First-principles data

Crystal  Symmetry  Theory  Remark  Energy of mixing from SiO2 and GeO2 in the P6222 structure [meV/atom]
Si2GeO6  C222  MACE-MPA-0 (machine-learned potential)  doubtful: the cell and its end members may not have kept one structure  4.014